* Yb4Ni10Ga21 (C2/m): DFT-r2SCAN states at Fermi level with spin-orbit coupling 0.71 per eV per atom